DFT results

Compound	Space group	Theory	Bulk modulus K [GPa]
intermetallic Sr2Rh2Cu	Immm	r²SCAN	70
intermetallic Ca3Pt2In	Fd-3m	r²SCAN	62
magnesium tungsten oxide (MgW2O6)	Pmn21	r²SCAN+U	141
CoTe2O5	Pbcn	r²SCAN+U	69